DFT results

According to r²SCAN with HSE06's shift, a-Zn17.4In15.7Al10.4O56.5 (remark: a learned potential made the glass) has a real part of the refractive index at 633 nm of 1.965.

According to r²SCAN with HSE06's shift, a-SbTeSe (atomic ratio Sb:Te:Se = 32:50:18) (remark: a learned potential made the glass; this method failed a lab check: Tauc gap, between like materials) has a calculated E_Tauc of 0.650 eV.

At the r²SCAN level, amorphous Hf77Y23 oxide (remark: a learned potential made the glass) shows a static relative permittivity of 18.5.

According to r²SCAN with HSE06's shift, a-In21.4Ga11.7Si5.8O61.2 (remark: a learned potential made the glass) has a real part of the refractive index at 633 nm of 1.928.

According to r²SCAN, a-Sn23.2In6.1W2.7Zn2O65.9 (remark: a learned potential made the glass) has a static relative permittivity of 15.5.

According to r²SCAN, a-Al23.7La13Si2.8O60.6 (remark: a learned potential made the glass) has a static relative permittivity of 13.3.

At the r²SCAN+rVV10 level, a-La–Si–Mg–O–N (20.2 at.% La, 15.7 at.% Si, 4.4 at.% Mg, 46.5 at.% O and 13.1 at.% N) (remark: a learned potential made the glass) shows a density ρ of 4.929 g/cm3, a modulus of elasticity of 87.1 GPa, a cation coordination number (mean) of 5.56, an average bond length of 2.242 Å and a formation energy E_f of -2.95 eV per atom.

According to r²SCAN with HSE06's shift, amorphous Ta58Y42 oxide (remark: a learned potential made the glass) has a calculated E_Tauc of 4.83 eV and a real part of the refractive index at 633 nm of 2.059.